Calculated properties

Compound, System, Functional, ¹⁴N isotropic hyperfine coupling constant [MHz], Dipolar hyperfine coupling T of ¹⁴N (A∥ = A_iso + 2T) [MHz], ¹⁴N quadrupole coupling constant e²qQ/h [MHz], Voronoi atomic spin population ρ [electrons]
β-Si3N4, "Pt-for-Si substitution (Pt_Si), charge -1, spin 1/2, about C1 symmetry, nucleus: N with 2 Si at 1.66 Å and 1 Pt at 2.12 Å, 2.12 Å from the atom with the most spin", DD-PBE0 on HSE06 geometries, 47.9, 10.3, -2.34, 0.206